| formula | space group | system | theory | remark | result |
|---|---|---|---|---|---|
| RbLaO₂ (101̄4) (R3̄m)/ZnSe (110) (F4̄3m) | - | - | r²SCAN+rVV10 with HSE06 band edges | - | valence band offset of RbLaO₂ with respect to ZnSe -0.186 eV; conduction band offset of RbLaO₂ with respect to ZnSe 2.22 eV |
| Pt (111) (Fm3̄m) on top of RbLaO₂ (101̄4) (R3̄m), fit 3 | - | - | r²SCAN+rVV10 with HSE06 band edges | this method failed a lab check: a barrier's change between two metals on one substrate | φ_Bn 3.15 eV; φ_Bp 1.59 eV |
| LaOS (201) (Cmce)/Cu₂CdSiTe₄ (001) (I4̄2m) | - | - | r²SCAN+rVV10 with HSE06 band edges | - | valence band offset of LaOS with respect to Cu₂CdSiTe₄ -0.402 eV; conduction band offset of LaOS with respect to Cu₂CdSiTe₄ 0.972 eV |
| ScAlN₂ (010) (Pmc2₁) [wurtzite (10-10)]/BaSnO₃ (110) (Pm3̄m) | - | - | r²SCAN+rVV10 with HSE06 band edges | - | valence band offset of ScAlN₂ with respect to BaSnO₃ 1.97 eV; conduction band offset of ScAlN₂ with respect to BaSnO₃ 3.60 eV |
| HfSe3 on PtS2 | - | - | r²SCAN+rVV10 with HSE06 band edges | - | conduction band offset of HfSe₃ with respect to PtS₂ -0.426 eV |
| film of ScPt₃ (111) (Pm3̄m) on Xe (111) (Fm3̄m) | - | - | r²SCAN+rVV10 | this method failed a lab check: work of separation | separation work 0.293 J m-2 |
| I41/amd Sn(100) on I4/mmm La2BiO2(103) | - | - | r²SCAN+rVV10 | - | separation work 0.806 J m-2; closest atomic contact across the interface 2.36 Å; contact potential difference Φ(Sn) − Φ(La₂BiO₂) 0.530 eV |
| film of AlAs (111)B (F4̄3m) on Ag₂BaSnSe₄ (010) (I222), fit 2 | - | - | r²SCAN+rVV10 | - | separation work 1.14 J m-2; closest atomic contact across the interface 2.40 Å; interface dipole potential step ΔV 0.0419 eV |
| film of Cs₂PtC₂ (101̄0) (P3̄m1) on Ta₃N₅ (110) (Cmcm) | - | - | r²SCAN+rVV10 | - | separation work 0.500 J m-2; closest atomic contact across the interface 3.20 Å; interface dipole potential step ΔV -2.32 eV |
| film of KCl (100) (Fm3̄m) on GaSb (100) (F4̄3m) | - | - | r²SCAN+rVV10 | - | separation work 0.289 J m-2; closest atomic contact across the interface 2.67 Å; interface dipole potential step ΔV -1.46 eV |
| ZnSc2O4 | Pnma | partner: Ag(111), face: (2 1 0) | r²SCAN+rVV10 | - | interfacial adhesion work W_adh with Ag(111) at the r²SCAN+rVV10 level 0.92 J m-2 |
| ZnO (101̄0) (P6₃mc)/BeSiN₂ (010) (Pna2₁) | - | - | r²SCAN+rVV10 with HSE06 band edges | - | valence band offset of ZnO with respect to BeSiN₂ -0.231 eV; conduction band offset of ZnO with respect to BeSiN₂ -4.21 eV |